{"compound": "Fe2VN3", "space_group": "P3m1", "method": "PBEsol", "lattice constant a [Å]": 2.993, "lattice constant c [Å]": 7.397}
{"compound": "K2BiNbO6", "space_group": "Fm-3m", "system": "W substituting for Bi, 1 in 4", "method": "PBE", "remark": "doubtful: it includes the strain energy of another functional's geometry", "substitution energy [eV]": -7.27}